Compound	Space group	Case	Method	Result
ZrO$_2$	P4$_2$/nmc	substitutional H impurity at the O site (HO)	HSE06	distance from the H atom to its nearest neighbour, O (charge +3) 0.98 Å; displacement of the H atom from the lattice site (charge +3) 1.99 Å; distance from the H atom to its nearest neighbour, Zr (charge +1) 2.07 Å; displacement of the H atom from the lattice site (charge +1) 0.16 Å; distance from the H atom to its nearest neighbour, Zr (charge -1) 1.96 Å; displacement of the H atom from the lattice site (charge -1) 1.21 Å
ceria (CeO2)	Fm-3m	interstitial H	DD-RSH-CAM	distance from the H atom to its nearest neighbour, O (charge +1) 0.96 Å; distance from the H atom to its nearest neighbour, O (charge 0) 0.96 Å; distance from the H atom to its nearest neighbour, O (charge -1) 2.43 Å